DFT results

compound & space group & system & functional & remark & result \\
\hline
Ag2CuNTe4 & P-42_1m & - & DFT (LDA) & - & density of states within about 0.4 eV of the Fermi level 0.523 states/eV per atom \\
CaLaIr3Rh & R-3m & lattice parameters set to SrCaIr3Rh values & BLYP & - & density of states within about 0.4 eV of the Fermi level 0.788 states/eV per atom \\
Y4In2O & P2_1/m & (001)-plane biaxial strain: -2% & vdW-DF2 & - & density of states within about 0.4 eV of the Fermi level 0.742 states/eV per atom \\
HfZr5C3N3 & Cm & (001)-plane biaxial strain: -1.2% & DFT (LDA) & - & density of states within about 0.4 eV of the Fermi level 0.303 states/eV per atom \\
Ba2FeCu3Ga10 & Cm & under an applied pressure of 10 GPa & DFT (LDA) & - & density of states within about 0.4 eV of the Fermi level 0.360 states/eV per atom \\
AlGaNAs & Pmm2 & Pmm2 order with 67% unlike pairs & DFT (PBEsol) & - & density of states within about 0.4 eV of the Fermi level 0.166 states/eV per atom; energy relative to the Pmm2 order with 44% unlike pairs -3.869 meV/atom \\
Nb4WSe10 & R3m & +3% biaxial strain in the (0001) plane & GFN1-xTB (tight binding) & - & density of states within about 0.4 eV of the Fermi level 0.873 states/eV per atom \\
Sr4In2Cu6Sn3Ge5 & Fmm2 & - & hybrid DFT (HSE06) & - & density of states within about 0.4 eV of the Fermi level 0.222 states/eV per atom \\
ordered In0.5Ga0.5Bi & R3m & - & DFT (PBEsol) & - & density of states within about 0.4 eV of the Fermi level 0.151 states/eV per atom \\
Ta2MnPd9 & I4/mmm & I4/mmm-type order, 56% pairs of dissimilar atoms & DFT (PBEsol) & - & density of states within about 0.4 eV of the Fermi level 0.469 states/eV per atom; spin polarisation near the Fermi level 0.63 %; largest spin moment on one atom 4.195 μB; energy relative to the P4/mmm order -8.348 meV/atom \\
RhMnNi2Se8 & C2/m & - & rVV10 & not the ground state & density of states within about 0.4 eV of the Fermi level 0.485 states/eV per atom; spin polarisation near the Fermi level -7.48 %; largest spin moment on one atom 2.845 μB \\
Hf10Ga6N & P-31m & +0.75% shear deformation between [11-20] and [1-100] & DFT (r2SCAN) & - & density of states within about 0.4 eV of the Fermi level 0.606 states/eV per atom; energy relative to the unstrained cell 0.222 meV/atom; shear stress 0.564 GPa \\
Pt2Ni3IrAl6 & Amm2 & - & rev-vdW-DF2 & - & density of states within about 0.4 eV of the Fermi level 0.404 states/eV per atom \\
TaVB4 & Pmma & - & SG4 & - & density of states within about 0.4 eV of the Fermi level 0.396 states/eV per atom \\
HfZrCo2B6 & C2/m & lattice parameters set to HfTiCo2B6 values & hybrid DFT (HSE06) & - & density of states within about 0.4 eV of the Fermi level 0.118 states/eV per atom \\
NbS2 & P-6m2 & +3% shear deformation between [11-20] and [1-100] & rev-vdW-DF2 & - & density of states within about 0.4 eV of the Fermi level 0.706 states/eV per atom; energy relative to the unstrained cell 3.101 meV/atom; shear stress 1.740 GPa \\